Simulation summary

formula, case, theory, remark, BE(O 1s) relative to E_vac of the surface prior to adsorption (single-line experimental calibration) [eV], O 1s binding energy shift relative to the substrate peak [eV], initial-state part of BE(O 1s) − BE(substrate O 1s) [eV], final-state (screening) contribution to the O 1s binding energy shift from the substrate line [eV]
"hydroxylated wurtzite ZnO(10-10) with 3.0 terminal OH, 3.0 bridging OH and 3.0 H2O per nm²", "surface O atom (bonded to H and 3 Zn; donating an H bond to O; 1.8 Å below the adsorbate-free surface's top heavy atom) beside reacted hexafluoroacetylacetone (enol) (split into C5HF6O2 (on Zn) and H (on O)), adsorbate coverage of 0.75 per nm²", r2SCAN ΔSCF on r2SCAN+rVV10 geometries, "its lab check passed, but had no case like this; other products may be lower", 536.70, 1.74, 0.79, 0.95